Simulation summary

HfVB₂ in Pmn2₁ was studied in r²SCAN, where its ΔEf equals -0.76 eV atom⁻¹.
Mn₂NiAuAs₂ in R3m was studied in PET-OMat-S (machine-learned potential), where its atomic volume equals 17.4 Å3/atom.
Within PET-OMat-S (machine-learned potential), HfNb₃N₄ in Imm2 (+3% equibiaxial strain in (100)) is found to have a strain energy of 34.63 meV per atom and an average in-plane normal stress (+ tensile, − compressive) of 16.00 GPa.
Within GGA-PBEsol, half-Heusler TiPtGe in F4̄3m (-0.8% equibiaxial strain in (001)) is found to have a lowest zone-center optical phonon frequency (negative if imaginary) of 198.6 cm⁻¹.